DFT results

rocksalt magnesia, defect pair of F on the O site and Ga on the Mg site (F_O–Ga_Mg), charge +1, spin 1/2, about C4v symmetry, nucleus: Mg with 6 O at 2.07 to 2.11 Å, 4.24 Å from the atom with the most spin, mean of 4 alike | PBEsol on HSE06 geometries (remark: this charge is never the stable one) | magnesium-25 quadrupole coupling constant eQV_zz/h -0.44 MHz | integrated spin magnetization in the atom's Voronoi volume 0.009 electrons